Calculated properties

When Mn adatom on a free-standing 1T-PtS2 monolayer containing a single top-layer S vacancy is calculated with HSE06+rVV10 on r²SCAN+rVV10 geometries (remark: not checked against measurements; from below, a trap on the path costs more to leave), the activation energy for passing through the sheet from above, starting from the landing site is 2.09 eV and the penetration barrier from below, relative to the landing site is 1.74 eV.
When the aqueous cleavage of the Si-O bond of SiF3-OSi(CH3)3 (a cluster model of a silylated oxide or low-k film) by water (associative reaction in pure water with 3 more waters included explicitly) is calculated with ωB97M-V/SMD//B3LYP-D4 (remark: this method missed its lab check), the Gibbs free energy of the reactant complex relative to the separated reactants at 25 °C is 23.4 kJ mol⁻¹, the Gibbs energy of the first transition state relative to the separated reactants (2 Si-O bonds form, 25 °C) is 65.3 kJ/mol, the Gibbs energy change from the separated reactants to the first intermediate (adduct) at 25 °C is 27.4 kJ mol⁻¹, the Gibbs free energy of TS2 (Si–O bond cleavage with H transfer) relative to the separated reactants at 25 °C is 45.7 kJ mol⁻¹, the G_rel of intermediate 2 (adduct, 25 °C, reference: reactants at infinite separation) is 26.2 kJ mol⁻¹ and the Gibbs energy ΔG of transition state 3 (hydrogen transfer step) with respect to infinitely separated reactants at 25 °C is 31.0 kJ mol⁻¹.